Computed values

We ran PBEsol + Landauer transport on Si at the Σ11(113)[1-10] STGB in bcc W (taking the place of tungsten atoms, 1.0 solute atoms per square nanometre) (remark: the same calculation in r2SCAN missed its lab check on pure metals' clean boundaries; may not be converged) and found that its additional specific resistance due to the solute is 0.030 fΩ m², its area-specific resistance is 1.27 fΩ m², its mean electron reflectivity is 54.4 % and its area-normalised Landauer conductance, G/A is 0.4297 ×10¹⁵ S/m².
When the F impurity in a Σ3 [1-10](112) symmetric tilt boundary of FCC Cu (taking the place of copper atoms, 1.6 solute atoms per square nanometre) is calculated with LAK + Landauer transport (remark: the same calculation in r2SCAN missed its lab check on pure metals' clean boundaries; may not be converged), the additional specific resistance due to the solute is 0.158 fΩ m², the area-specific resistance is 0.267 fΩ m², the mean electron reflectivity is 23.1 % and the area-normalised Landauer conductance, G/A is 0.8651 ×10¹⁵ S/m².
We ran LDA + Landauer transport on Co occupying the Ru sublattice at the Σ9 (221)[1-10] symmetric tilt boundary of CsCl-structured RuAl (solute coverage 3.75 atoms/nm²) (remark: the same calculation in r2SCAN missed its lab check on pure metals' clean boundaries; the functionals differ widely on the added resistance; what a magnetic solute adds depends strongly on the functional; the functionals differ on the solute's moment; may not be converged) and found that its additional specific resistance due to the solute is 0.13 fΩ m², its area-specific resistance is 0.946 fΩ m², its mean electron reflectivity is 56.6 % and its area-normalised Landauer conductance, G/A is 0.5986 ×10¹⁵ S/m².
We ran r²SCAN + Landauer transport on Ti substituting for Co at the Σ9 (221)[1-10] symmetric tilt grain boundary in fluorite CoSi2 (2.36 solute atoms per nm²) (remark: this method missed its lab check on pure metals' clean boundaries; the solute changed the boundary's structure; may not be converged) and found that its additional specific resistance due to the solute is 0.41 fΩ m², its area-specific resistance is 2.39 fΩ m², its mean electron reflectivity is 66.0 % and its area-normalised Landauer conductance, G/A is 0.2761 ×10¹⁵ S/m².
When the bcc Mo Σ3(110) twist GB with Zn solute (taking the place of molybdenum atoms, 4.75 solute atoms per square nanometre) is calculated with LAK + Landauer transport (remark: the same calculation in r2SCAN missed its lab check on pure metals' clean boundaries; may not be converged), the additional specific resistance due to the solute is 0.334 fΩ m², the area-specific resistance is 1.13 fΩ m², the mean electron reflectivity is 55.6 % and the area-normalised Landauer conductance, G/A is 0.4937 ×10¹⁵ S/m².